HSEsol+SOC predicts that CsKO2Cl (#8) has an average volume per atom of 26.5 Å3/atom.